Calculated properties

formula  symmetry  method  result
NbTeBr3  P2/c, No. 13  r²SCAN+rVV10 shifted to the HSE06 gap  calculated offset of the absorption onset above the band gap 0.24 eV; threshold energy for direct absorption of 10 per micrometer 2.66 eV; direct optical absorption coefficient α at λ = 589 nm 5.4 per μm; ideal PCE at 0.5 μm absorber thickness (direct transitions only) 23.1 %
CrVAsO6  P4_2nm, No. 102  r²SCAN+U shifted to the HSE06 gap  calculated offset of the absorption onset above the band gap 0.00 eV; threshold energy for direct absorption of 10 per micrometer 3.11 eV; direct optical absorption coefficient α at λ = 589 nm 0.00 per μm; ideal PCE at 0.5 μm absorber thickness (direct transitions only) 11.5 %
PaAt4  C2/m, No. 12  r²SCAN+rVV10 shifted to the HSE06 gap  calculated offset of the absorption onset above the band gap 0.08 eV; threshold energy for direct absorption of 10 per micrometer 3.66 eV; direct optical absorption coefficient α at λ = 589 nm 0.00 per μm; ideal PCE at 0.5 μm absorber thickness (direct transitions only) 6.4 %
lithium copper zirconium sulfide Li3CuZr2S6  C2/m, No. 12  r²SCAN shifted to the HSE06 gap  calculated offset of the absorption onset above the band gap 0.41 eV; threshold energy for direct absorption of 10 per micrometer 2.06 eV; direct optical absorption coefficient α at λ = 589 nm 19 per μm; ideal PCE at 0.5 μm absorber thickness (direct transitions only) 20.3 %
lanthanum silver scandium selenide La2AgScSe5  Cmc2_1, No. 36  r²SCAN+rVV10 shifted to the HSE06 gap  calculated offset of the absorption onset above the band gap 0.51 eV; threshold energy for direct absorption of 10 per micrometer 2.49 eV; direct optical absorption coefficient α at λ = 589 nm 6.1 per μm; ideal PCE at 0.5 μm absorber thickness (direct transitions only) 18.4 %
strontium copper scandium selenide SrCuScSe3  P2_1/m, No. 11  r²SCAN shifted to the HSE06 gap  calculated offset of the absorption onset above the band gap 0.86 eV; threshold energy for direct absorption of 10 per micrometer 2.79 eV; direct optical absorption coefficient α at λ = 589 nm 0.82 per μm; ideal PCE at 0.5 μm absorber thickness (direct transitions only) 13.5 %
CuGaTeS  I2_12_12_1, No. 24  r²SCAN shifted to the HSE06 gap  calculated offset of the absorption onset above the band gap 0.10 eV; threshold energy for direct absorption of 10 per micrometer 2.37 eV; direct optical absorption coefficient α at λ = 589 nm 5.4 per μm; ideal PCE at 0.5 μm absorber thickness (direct transitions only) 30.4 %
TiS2  I4/m  r²SCAN shifted to the HSE06 gap  calculated offset of the absorption onset above the band gap 0.15 eV; threshold energy for direct absorption of 10 per micrometer 1.49 eV; direct optical absorption coefficient α at λ = 589 nm 36 per μm; ideal PCE at 0.5 μm absorber thickness (direct transitions only) 27.7 %
YSeF (yttrium fluoroselenide)  P4/nmm, No. 129  r²SCAN shifted to the HSE06 gap  calculated offset of the absorption onset above the band gap 0.36 eV; threshold energy for direct absorption of 10 per micrometer 3.79 eV; direct optical absorption coefficient α at λ = 589 nm 0.55 per μm; ideal PCE at 0.5 μm absorber thickness (direct transitions only) 16.5 %
rubidium lithium titanium antimonide Rb2LiTiSb2  Ibam, No. 72  r²SCAN+rVV10 shifted to the HSE06 gap  calculated offset of the absorption onset above the band gap 0.00 eV; threshold energy for direct absorption of 10 per micrometer 2.32 eV; ideal PCE at 0.5 μm absorber thickness (direct transitions only) 30.5 %
strontium cadmium rhodium oxide Sr2CdRhO6  P2_1/c, No. 14  r²SCAN shifted to the HSE06 gap  calculated offset of the absorption onset above the band gap 0.04 eV; threshold energy for direct absorption of 10 per micrometer 1.71 eV; direct optical absorption coefficient α at λ = 589 nm 41 per μm; ideal PCE at 0.5 μm absorber thickness (direct transitions only) 29.5 %
calcium scandium telluride CaSc2Te4  P2/m, No. 10  r²SCAN+rVV10 shifted to the HSE06 gap  calculated offset of the absorption onset above the band gap 0.93 eV; threshold energy for direct absorption of 10 per micrometer 2.09 eV; direct optical absorption coefficient α at λ = 589 nm 11 per μm; ideal PCE at 0.5 μm absorber thickness (direct transitions only) 12.4 %
strontium gallium molybdenum oxide SrGaMoO5  C2/c, No. 15  r²SCAN+U shifted to the HSE06 gap  calculated offset of the absorption onset above the band gap 0.17 eV; threshold energy for direct absorption of 10 per micrometer 1.72 eV; ideal PCE at 0.5 μm absorber thickness (direct transitions only) 24.1 %
mercury zinc telluride Hg2ZnTe3  Cc, No. 9  r²SCAN+rVV10 shifted to the HSE06 gap  calculated offset of the absorption onset above the band gap 0.05 eV; threshold energy for direct absorption of 10 per micrometer 2.03 eV; direct optical absorption coefficient α at λ = 589 nm 11 per μm; ideal PCE at 0.5 μm absorber thickness (direct transitions only) 20.7 %
thallium scandium plutonium sulfide Tl3ScPu2S6  C2/m, No. 12  r²SCAN+rVV10 shifted to the HSE06 gap  calculated offset of the absorption onset above the band gap 0.00 eV; threshold energy for direct absorption of 10 per micrometer 3.05 eV; direct optical absorption coefficient α at λ = 589 nm 0.00 per μm; ideal PCE at 0.5 μm absorber thickness (direct transitions only) 17.2 %
AgHgBrF2  P2_1/m, No. 11  r²SCAN+rVV10 shifted to the HSE06 gap  calculated offset of the absorption onset above the band gap 0.27 eV; threshold energy for direct absorption of 10 per micrometer 3.53 eV; direct optical absorption coefficient α at λ = 589 nm 1.2 per μm; ideal PCE at 0.5 μm absorber thickness (direct transitions only) 17.7 %
calcium phosphide Ca5P8  C2/m, No. 12  r²SCAN shifted to the HSE06 gap  calculated offset of the absorption onset above the band gap 0.35 eV; threshold energy for direct absorption of 10 per micrometer 2.61 eV; direct optical absorption coefficient α at λ = 589 nm 0.37 per μm; ideal PCE at 0.5 μm absorber thickness (direct transitions only) 16.3 %
ordered Ba0.5Ca0.5As  P-62m, No. 189  r²SCAN+rVV10 shifted to the HSE06 gap  calculated offset of the absorption onset above the band gap 1.03 eV; threshold energy for direct absorption of 10 per micrometer 2.24 eV; direct optical absorption coefficient α at λ = 589 nm 6.7 per μm; ideal PCE at 0.5 μm absorber thickness (direct transitions only) 7.4 %
Li4ZnFeO6  C2  r²SCAN+U shifted to the HSE06 gap  calculated offset of the absorption onset above the band gap 0.04 eV; threshold energy for direct absorption of 10 per micrometer 1.22 eV; direct optical absorption coefficient α at λ = 589 nm 24 per μm; ideal PCE at 0.5 μm absorber thickness (direct transitions only) 31.8 %
Li2Tl2GeTe4  Fmm2, No. 42  r²SCAN+rVV10 shifted to the HSE06 gap  calculated offset of the absorption onset above the band gap 0.51 eV; threshold energy for direct absorption of 10 per micrometer 2.03 eV; direct optical absorption coefficient α at λ = 589 nm 13 per μm; ideal PCE at 0.5 μm absorber thickness (direct transitions only) 19.5 %
Tl3ScSb2S6  C2/m, No. 12  r²SCAN+rVV10 shifted to the HSE06 gap  calculated offset of the absorption onset above the band gap 0.39 eV; threshold energy for direct absorption of 10 per micrometer 2.05 eV; direct optical absorption coefficient α at λ = 589 nm 13 per μm; ideal PCE at 0.5 μm absorber thickness (direct transitions only) 21.7 %
Tl2RuCl2F4  P-1, No. 2  r²SCAN shifted to the HSE06 gap  calculated offset of the absorption onset above the band gap 0.02 eV; threshold energy for direct absorption of 10 per micrometer 1.85 eV; direct optical absorption coefficient α at λ = 589 nm 0.25 per μm; ideal PCE at 0.5 μm absorber thickness (direct transitions only) 17.7 %
cesium palladium hydride Cs2PdH2  I4/mmm, No. 139  r²SCAN+rVV10 shifted to the HSE06 gap  calculated offset of the absorption onset above the band gap 0.05 eV; threshold energy for direct absorption of 10 per micrometer 2.24 eV; direct optical absorption coefficient α at λ = 589 nm 0.00 per μm; ideal PCE at 0.5 μm absorber thickness (direct transitions only) 19.8 %
Ba4AsH5  C2/m, No. 12  r²SCAN+rVV10 shifted to the HSE06 gap  calculated offset of the absorption onset above the band gap 0.43 eV; threshold energy for direct absorption of 10 per micrometer 2.55 eV; direct optical absorption coefficient α at λ = 589 nm 0.00 per μm; ideal PCE at 0.5 μm absorber thickness (direct transitions only) 13.8 %